First-principles data

compound & symmetry & system & method & γ$_{surf}$ [J/m²] \\
\hline
ThHfO$_4$ & I4$_1$/a & (114) face & r2SCAN & 1.29 \\
KW$_3$Te$_3$ & P6$_3$/m & (21$\bar{3}$0) face & r2SCAN+rVV10 & 0.33 \\
SiOS & C2 & (001) face & r2SCAN+rVV10 & 0.10 \\
Sc$_2$Ni$_{12}$Ge$_7$ & P$\bar{6}$ & (11$\bar{2}$1) face, ISPIN = 1 & r2SCAN & 1.72 \\
AcScS3 & Pnma & (001) surface & r2SCAN+rVV10 & 0.92 \\
Li$_2$TaGa & F$\bar{4}$3m & (100) face & r2SCAN & 0.04 \\
Co3BeSi2 & Cmmm & (111) surface & r2SCAN & 2.27 \\
Al3TaN4 & P63/mmc & (10-10) surface & r2SCAN & 2.20 \\
Ir$_3$GeSi$_2$ & Pnma & (031) face & r2SCAN & 1.65 \\
Ni$_{13}$Fe$_2$O$_{16}$ & C2/m & (110) face & r2SCAN & 1.51 \\
Mg6Zn7GaTe7Se7 & R3 & (10-17) surface & r2SCAN & 0.49 \\
Nb$_8$Si$_{11}$As$_5$ & Pmm2 & (001) face & r2SCAN & 1.08 \\
YInTiO$_5$ & Pnma & (210) face & r2SCAN & 0.85 \\
BeGa2O4 & R-3 & (0001) surface & r2SCAN & 1.33 \\
InAlN$_2$ & Pna2$_1$ & (210) face & r2SCAN+rVV10 & 2.11 \\
RuC53 & F-43m & (110) surface & r2SCAN & 3.90 \\
LaO & P-3m1 & (01-11) surface & r2SCAN+rVV10 & 0.68 \\
Zr$_2$Ag$_2$Al & P4/mbm & (301) face & r2SCAN & 1.47 \\
Pd$_5$Ge$_3$ & C2/c & (110) face & r2SCAN & 1.12 \\
Sc$_5$O$_2$N$_3$ & C2/m & (10$\bar{3}$) face & r2SCAN & 1.42 \\
LiY$_2$SbO$_6$ & P2$_1$/c & (10$\bar{1}$) face & r2SCAN & 1.21 \\
SrLa2TaS6Cl & P21 & (001) surface & r2SCAN & 0.34 \\
KLiTlGaF6 & F-43m & (110) surface & r2SCAN & 0.37 \\
Pt$_3$Sn$_5$Ge & I$\bar{4}$m2 & (102) face & r2SCAN & 0.61 \\